Calculated properties

r2SCAN predicts that a neutral nickel monovacancy (VNi) (5-fold site) in Ca2Ni3AlSi4 [P-4m2] (30-atom cell) has a mean outward relaxation of the nearest neighbours around the defect of 0.057 angstrom and a greatest distance moved by any host atom of 0.284 angstrom.
PBEsol predicts that a neutral Ta vacancy in EuTaO4 [C2/c] (24-atom cell) has a mean outward relaxation of the nearest neighbours around the defect of 0.369 angstrom and a greatest distance moved by any host atom of 0.398 angstrom.
r2SCAN gives a neutral yttrium monovacancy (VY) in YGeBi [Cmcm] (30-atom cell) a mean outward relaxation of the nearest neighbours around the defect of -0.035 angstrom and a greatest distance moved by any host atom of 0.236 angstrom.
r2SCAN gives a neutral Ga vacancy in Ti2GaC [R-3m] (64-atom cell) a mean outward relaxation of the nearest neighbours around the defect of 0.007 angstrom and a greatest distance moved by any host atom of 0.070 angstrom.